rhombohedral As2Te2S (R3m)
functional: SevenNet-l3i5+D3(BJ) (machine-learned potential)
frequency of the lowest Γ-point optical mode (negative values denote imaginary frequencies): -75.91 cm^-1

tetragonal HfSrSb2Te2 (P4mm), -1.5% (100) biaxial strain
functional: PBEsol
frequency of the lowest Γ-point optical mode (negative values denote imaginary frequencies): 47.95 cm^-1

InCuGa2O4 (P-6m2)
functional: PBE
frequency of the lowest Γ-point optical mode (negative values denote imaginary frequencies): 48.35 cm^-1

trigonal Ga2SiTe (P3m1), (0001)-plane biaxial strain: +2%, cell clamped out of plane
functional: PET-OMat-S+D3(BJ) (machine-learned potential)
frequency of the lowest Γ-point optical mode (negative values denote imaginary frequencies): 46.60 cm^-1